triclinic RaSr2(O2)3 in P-1, No. 2 by DFT-r2SCAN → volume 15.6 Å³/atom
orthorhombic Sr2Mn2O4Se in Pnma, No. 62 by DFT-HSE06 → theoretical band gap 2.89 eV
MgHgZn2Te4 in I-42m by r²SCAN+rVV10 → bulk modulus 46 GPa
Al3(CN2)3N in R3, interstitial He by DFT-r2SCAN → change of the cell's net moment with one He atom added 0.00 μB